formula	system	theory	remark	d(Cu–O) at the transition state for the bond being cleaved [Å]	TS imaginary mode frequency with a frozen slab (absolute value) [cm-1]	net charge on the adsorbate at the saddle point (Bader partitioning) [e]	ZPE(TS) − ZPE(reactant state) [eV]
reaction Cu(P(CH3)3)(acac)* → Cu(P(CH3)3)* + acac* on Cu(111)	acac: acetylacetonate	rev-vdW-DF2	-	2.34	44	-0.24	-0.02
reaction Cu(CH3N(CH3)CH2CH(CH2)O)(dmap)* → Cu(dmap)* + CH3N(CH3)CH2CH(CH2)O* on Al-terminated θ-CuAl2(001)	dmap: 1-dimethylamino-2-propoxide	rev-vdW-DF2	the barrier may be too low, as DFT didn't follow the whole path	2.55	25	-2.77	-0.02